Mg-Pd-Cu compound MgPd3Cu2, (10-10) film, parent-cubic {211} orientation, with a thickness of about 7 Å by GGA-PBEsol -> workfunction 4.8 eV
stannite Cu2HgSiTe4 [I-42m, No. 121], palladium substitutional on copper (Pd(Cu)), 1/8 substitution by r²SCAN -> substitution energy E_sub 0.3 eV
CdHgSSe [P3m1], P substituting for S (next to 4 Cd), 1 in 9 by HSE (remark: doubtful: it includes the strain energy of another functional's geometry) -> substitution energy E_sub 2.8 eV
lead mercury telluride Pb5HgTe6 [C2/m, No. 12] by HISS (remark: doubtful: the gap is so narrow that the bands may be crossed or inverted) -> calculated VBM–CBM gap 0.1 eV
ScPd5S [P4/mmm], neutral Pd vacancy (11-fold site), 28-atom cell, from the pure elements by MS-B86bl (remark: doubtful: it includes the strain energy of another functional's geometry) -> energy of formation 1.0 eV
TaSiC2 [Cm], (010) surface, 4.9 Å film by GGA-PBEsol -> workfunction 4.6 eV
AgGaSeS [Pc, No. 7] by r²SCAN -> V/N 23 Å^3/atom
Ti-Ta-W compound TiTa2W5 [I4/mmm, No. 139], scandium substitutional on titanium (Sc(Ti)), 1/4 substitution by HSE -> substitution energy E_sub 1.5 eV
1T-SnS2, neutral tin vacancy (V(Sn)), supercell size: 27 atoms, chemical potential limit: Sn-rich by LDA (remark: doubtful: it includes the strain energy of another functional's geometry) -> energy of formation 6.2 eV
(010)-oriented Al5NAs4 surface [Cm, No. 8], 3.8-Å-thick slab by HSE -> VBM depth below vacuum 6.1 eV
(010)-oriented M-TbTaO4 surface, 5.5-Å-thick slab by GGA-PBEsol -> workfunction 5.4 eV
La-Pt-Ga-Al compound La2Pt4Ga3Al [P-4m2, No. 115], neutral platinum vacancy (V(Pt)) (site 2 of 3), supercell size: 30 atoms, reference: pure elements by SOGGA (remark: doubtful: it includes the strain energy of another functional's geometry) -> energy of formation 1.8 eV
FeTi2O5 [Cmcm], neutral O vacancy (next to 2 Fe and 2 Ti), 48-atom cell, from the pure elements by HSE (remark: doubtful: it includes the strain energy of another functional's geometry) -> energy of formation 5.9 eV
Ru-Ir-Co compound Ru5Ir6Co [Immm, No. 71], (001) slab, 5.7-Å-thick slab by r²SCAN (remark: doubtful) -> surface energy per unit area 3.3 J m⁻²
GeSi5 [Amm2, No. 38], tin substitutional on germanium (Sn(Ge)), 1/12 substitution by r²SCAN -> unit-cell edge length a 6.388 Å, lattice parameter b 3.869 Å, unit cell dimension c 20.07 Å, average distance from the dopant site to its 4 nearest neighbors 2.542 Å, per-atom volume change ΔV/V0 0.611 %
Hf4TaSSe9 [P1, No. 1], neutral selenium vacancy (V(Se)) (site 9 of 9), 30 atoms/cell by r²SCAN -> DOS within ~0.4 eV of EF 0.215 states/eV per atom
Y-Ru-Ir compound Y4RuIr [C2/c, No. 15], palladium substitutional on iridium (Pd(Ir)), 1/4 substitution by r²SCAN -> unit-cell edge length a 8.978 Å, lattice parameter b 13.00 Å, unit cell dimension c 6.358 Å, average distance from the dopant site to its 8 nearest neighbors 3.028 Å, per-atom volume change ΔV/V0 0.711 %
Sc-Ti compound ScTi3 [Pmmn, No. 59] by HISS -> DOS within ~0.2 eV of EF 0.590 states/eV per atom
Ti4GaGeN2 [P-6m2, No. 187] by GGA-PBEsol -> C33 311.5 GPa, C44 133.4 GPa, Poisson's ratio from the Hill-averaged bulk and shear moduli 0.248, polycrystalline longitudinal sound velocity 7.334 km/s, transverse wave speed cT in a polycrystalline solid 4.244 km/s, elastic Debye temperature θD 603.2 K
platinum silver bismuth oxide PtAgBi2O6 [R3, No. 146], neutral antisite silver on the bismuth sublattice (Ag(Bi)) (site 2 of 2), supercell size: 30 atoms, reference: pure elements by SevenNet-l3i5 (machine-learned potential) -> energy of formation 3.2 eV
CsCuSe [Cmcm] by GGA-PBEsol (remark: without LO-TO splitting) -> maximum zone-center phonon frequency (no LO-TO splitting) 339 cm-1
LaYMo2N6 [Pm] by r²SCAN0 -> calculated VBM–CBM gap 3.2 eV
zinc arsenide ZnAs2 [P43212, No. 96], (001) slab, 9.7-Å-thick slab by GGA-PBEsol -> VBM depth below vacuum 4.7 eV
Pd-Ag compound Pd3Ag13 [Amm2, No. 38] by r²SCAN+SOC -> DOS within ~0.4 eV of EF 0.248 states/eV per atom